First-principles data

| Formula | Symmetry | Case | Theory | Remark | Result |
|---|---|---|---|---|---|
| Ir | Fm-3m | in tension along [100], other stresses relaxed | r²SCAN | past the first instability in r2SCAN | stored elastic energy at 27.5% elongation 887.0 meV/atom; stored elastic energy at 30% elongation 986.9 meV/atom |
| a-InGaZnO4 at a low density of 5.53 g/cm³ | - | Ga atom (bonded to 4 O; 3.19 Å from the defect) at an O vacancy holding one H (charge -1; as H on metal; the missing O was bonded to 2 In and 1 Ga; nearest metals In at 1.4 Å, In at 2.1 Å, Ga at 2.7 Å, Ga at 3.2 Å and Zn at 3.2 Å) | r²SCAN | not checked against measurements; a learned potential made the glass; it may ionize in a larger cell; metals trap two of the electrons, and in HSE06 such forms are almost never as stable as charge +1; without the cell's charged background, about 0.2 eV higher per unit of positive charge; with the core hole its sign may differ | initial-state Ga 1s core-level shift (CLS) from the mean Ga binding energy in the defect-free film -0.20 eV; ΔEB(Ga 1s, initial state) with respect to the same site in the defect-free cell -0.15 eV |